[r2SCAN+rVV10] a shorted capacitor of wurtzite AlN (0001) between W(110) electrodes, 8 cation planes thick, bcc W strained to fit the film, abrupt single-domain model, polarized from bottom to top, with one N moved from the film's outermost layer into the electrode at the bottom interface, one per 42 Å², neutral cell (remark: not checked against measurements): E(N moved into electrode) − E(N on its original site) = 3.74 eV, defect-induced Bader electron gain of the bottom electrode's own atoms = -0.55, defect-induced Bader electron gain of the top electrode's own atoms = -0.05, Bader charge of the moved N = -1.46 e, depth of the moved N past the electrode's first metal plane = 1.07 Å
[spin-polarized r2SCAN+rVV10 on geometries relaxed without spin] wurtzite AlN(0001) film sandwiched between O-terminated IrO2(101) electrodes under short-circuit conditions, 8 cation planes thick, rutile IrO2 strained to fit the film, single domain, polarized from bottom to top, with one N moved from the film's outermost layer into the electrode at the top interface, one per 50 Å², neutral cell (remark: not checked against measurements; an electrode reconstructed; the vacancy moved or changed its form; the defect is spread over several sites): E(N moved into electrode) − E(N on its original site) = -0.44 eV
[RPBE on r2SCAN+rVV10 geometries] wurtzite Al0.67Sc0.33N(0001) film sandwiched between Si-terminated CoSi2(111) electrodes under short-circuit conditions, 8 cation planes thick, ordered alloy with zigzag chains of the rarer cation, fluorite-type CoSi2 strained to fit the film, abrupt single-domain model, polarized from bottom to top, with one N moved from the film's outermost layer into the electrode at the top interface, one per 83 Å², neutral cell (remark: not checked against measurements; an electrode reconstructed): E(N moved into electrode) − E(N on its original site) = 3.70 eV
[PBEsol with a finer k-mesh on r2SCAN+rVV10 geometries] short-circuited IrAl(110)/wurtzite AlN(0001)/IrAl(110) capacitor, 8 cation planes thick, CsCl-type IrAl strained to fit the film, abrupt single-domain model, polarized from bottom to top, with one N moved from the film's outermost layer into the electrode at the bottom interface, one per 83 Å², neutral cell (remark: not checked against measurements; the electrode is strained by up to 5.8%; an electrode reconstructed): E(N moved into electrode) − E(N on its original site) = 3.18 eV